According to ωB97M-V/SMD//B3LYP-D4, H₃PO₄-promoted Si–N hydrolysis of the silicon nitride model cluster Si(NH₂)₃-N(SiH₃)₂ in water (3 additional explicit water molecules, 1 M etchant, associative mechanism) (remark: this method missed its lab check) has an electronic energy of the fourth transition state relative to the separated reactants (Si-O forms) of -98.3 kJ/mol, an electronic energy change from the separate reactants to the fourth intermediate (adduct) of -139.9 kJ/mol, an electronic energy change from the separated reactants to the fifth intermediate (an adduct) of -173.6 kJ/mol and an electronic energy of the sixth transition state relative to the separated reactants (H transfer) of -132.1 kJ/mol.